{"formula": "Sr2MgGa3", "sg": "Cm, monoclinic", "xc": "HSE06 hybrid DFT", "volume [A^3/atom]": 26}
{"formula": "As9Se4S2", "sg": "P-1, triclinic", "xc": "r2SCAN meta-GGA", "volume [A^3/atom]": 23}
{"formula": "Yb4As2O", "sg": "I4/mmm, tetragonal", "xc": "DFT (PBEsol)", "volume [A^3/atom]": 21}
{"formula": "Mn2RuAuSb2", "sg": "P-4m2, tetragonal", "case": "uniaxially strained by +1% along [110]", "xc": "PBEsol+DMFT", "largest persistent d-electron local moment in the paramagnet [Bohr magnetons]": 3.774, "max. instantaneous d moment [Bohr magnetons]": 3.889}